* amorphous InGaZnO4 generated with a cooling rate of 270 K/ps, O atom (bonded to 1 In and 3 Ga; 2.96 Å from the defect) at interstitial H (charge -1; as H on metal; nearest metals Ga at 1.5 Å, Zn at 2.5 Å, In at 2.6 Å, Zn at 2.9 Å and In at 3.3 Å): LAK on r2SCAN geometries (remark: such values missed their lab check; a learned potential made the glass; usually not the lowest form at this charge) C_Q (e²qQ/h) of ¹⁷O 3.09 MHz